HSE06-D3(BJ) on r²SCAN+rVV10 geometries predicts that a bilayer of α-In2Se3-type In2Te3 (fourfold side down) on α-In2Se3-type In2Te3 (fourfold side up) midway between AcBbA BcCaB and AcBbA CaAbC stacking (sites lettered from the bottom, anions in capitals) (remark: not checked against measurements; a layer's own planes slip at some shifts, so it may keep its form only by symmetry; sensitive to the layer spacing, which this method didn't relax) has an energy relative to AcBbA BcCaB stacking of 40.42 meV per unit cell.

optB86b-vdW gives a bilayer of α-In2Se3-type In2S3 (fourfold side down) on α-In2Se3-type In2S3 (fourfold side up) in AcBbA AbBcA stacking (at +4% biaxial strain, sites lettered from the bottom, anions in capitals) (remark: not checked against measurements) an energy relative to AcBbA BcCaB stacking of 118.86 meV per unit cell and an interlayer spacing between the facing atomic planes of 3.740 Å.